Simulation summary

We ran DFT (r2SCAN) on an In atom (neighbours O at 2.07, 2.08, 2.16, 2.41 and 2.61 Å; H at 1.92 Å; nearest metal Zn at 3.24 Å; 1.92 Å from the defect) at an O vacancy holding one H (charge +1; as H on metal; the missing O was bonded to 3 In; nearest metals In at 2.0 Å, In at 2.0 Å, In at 2.2 Å, Ga at 3.5 Å and Zn at 3.7 Å) in In-Ga-Zn oxide (amorphous, 3:1:2 metal atomic ratio) (remark: such values missed their lab check, which had only other elements; a learned potential made the glass; the sign means little, as η is near 1) and found that its nuclear quadrupole interaction constant C_Q(¹¹⁵In) is -137 MHz and its η (EFG) is 0.90.